amorphous SiO2 with 4.1 OH per nm², reaction O-H* + Mo(PhEt)2 → O-Mo(PhEt)(PhEt·H)* (Mo(PhEt)2 = bis(ethylbenzene)molybdenum) at a full inhibitor layer of butylphosphonic acid (bound by BuPO3H2 + OH* → PC4H10O3* + H2O; 3.4 per nm²), less one molecule per cell,, 1.45 nm² cell, gas at 10 Pa | transition-state theory on r2SCAN+rVV10 (remark: not checked against measurements; a spectator ligand has slipped on or left its metal; an unconfirmed saddle; one patch of a glass that a learned potential made; the slab has a lower form; with estimated vibrations) | log10 of the net turnover frequency in s⁻¹ at 150 °C, neglecting competing reactions -27.8 | log10 of the net turnover frequency in s⁻¹ at 250 °C, neglecting competing reactions -22.8 | log10 of the net turnover frequency in s⁻¹ at 350 °C, neglecting competing reactions -19.4
single gas-phase pair of neutral Hf and Pb atoms, lowest-lying electronic state obtained | scalar-relativistic r2SCAN | energy of the highest occupied orbital at an internuclear distance of 1.6 Å -4.93 eV | energy of the highest occupied orbital at an internuclear distance of 1.8 Å -4.85 eV | energy of the highest occupied orbital at an internuclear distance of 2 Å -4.89 eV | energy of the highest occupied orbital at an internuclear distance of 2.2 Å -4.68 eV | energy of the highest occupied orbital at an internuclear distance of 2.4 Å -4.35 eV
Al2O3/InAs(001) stack (In-terminated substrate), Al atom (bonded to 6 O at 1.82 to 2.11 Å; 3.4 Å into the amorphous Al2O3 from the interface) in a stack | r2SCAN ΔSCF on HSE06 geometries (remark: atoms' shifts narrowly missed their lab check; one small model of the interface; the frozen core made Al's shifts 12% off in test molecules) | Al 2p BE shift (reference: mean peak position inside the amorphous Al2O3 film) 0.29 eV
gaseous NbF4, name: niobium tetrafluoride | ωB97X-D3(BJ) | center–ligand internuclear distance R(Nb–F) 1.863 Å | smallest ∠(F–Nb–F) 100 degrees | largest ∠F–Nb–F 130 degrees
the gas-phase ion-pair formation e⁻ + SiCpF2 → SiCpF⁺ + F⁻ + e⁻ | r2SCAN-D4//ωB97X-D3(BJ) (remark: not checked against measurements) | 0 K thermochemical threshold energy 9.23 eV
gaseous WH5⁻, triplet, anion of: tungsten pentahydride | PBE0-D3(BJ)//ωB97X-D3(BJ) (remark: the singlet is spin-contaminated, so the true gap is probably about twice this) | electronic energy of the singlet state with respect to the triplet state 0.25 eV
NH2NH on acac-precovered Ru(0001) (2.5 acac/nm²), 1.59 nm² cell, acac: acetylacetonate | rev-vdW-DF2 (remark: this method missed its lab check on clean surfaces; the clean surface's cell may differ in width) | shift in adsorption energy vs. the clean surface (positive if weaker) 0.56 eV
Co(CH2CHCH2)(CO)3 + AlH3 → CoH(CO)3 + AlH2(CH2CHCH2) (gas-phase ligand exchange) | ωB97X-D3(BJ) | 298 K reaction entropy at 1 bar 45.2 J/(mol K) | zero-point vibrational energy contribution to the heat of reaction -0.5 kJ/mol
amorphous InGaZnO_x (In/Ga/Zn molar ratio 1/3/6), In atom (bonded to 5 O; 2.72 Å from the defect) at interstitial H (charge -1; as H on metal; nearest metals Zn at 1.6 Å, Zn at 1.6 Å, In at 2.7 Å, Zn at 3.1 Å and Zn at 3.2 Å) | LAK on r2SCAN geometries (remark: such values missed their lab check, which had only other elements; a learned potential made the glass; usually not the lowest form at this charge; includes a lasting rearrangement of the glass) | C_Q(¹¹⁵In) -362 MHz
gallium nitride (GaN), F dopant on a N site next to a Li dopant on a Ga site, ground-state configuration in each charge state | HSE (remark: not checked against measurements) | algebraically smallest eigenvalue of Pij, the elastic dipole tensor, in the 0 charge state (positive if the crystal expands) 4.4 eV | P2 (q = 0), elastic dipole tensor eigenvalue with P1 ≤ P2 ≤ P3 (positive for expansion) 5.4 eV | P1 in the 0 charge state (elastic dipole principal values ordered P1 ≥ P2 ≥ P3, positive for dilatation of the crystal) 5.5 eV
InGaZnO4 in P2/m, P on O's site, with its cations ordered, on the O site with 3 In + 1 Zn neighbours at a mean 2.12 Å, net spin 0 μB at charge +7 and 1 μB at charge +6, in a metastable form at charge +6 | HSE (remark: it has rearranged away from the named sites; one charge is never the lowest (negative U); an unsure charge correction; such barriers missed their lab check, and real ones can be far lower) | classical hole-capture energy barrier from the crossing of the configuration-coordinate curves, initial charge +6 0.07 eV
AlMe3 adsorbed on β-Si3N4(0001) with 6.0 NH2 and 6.0 NH per nm², molecular adsorption, coverage 0.67 nm⁻² | RPBE-D3//r2SCAN+rVV10 (remark: not checked against measurements) | energy of adsorption from one-half of an isolated hexamethyldialuminum molecule -0.96 eV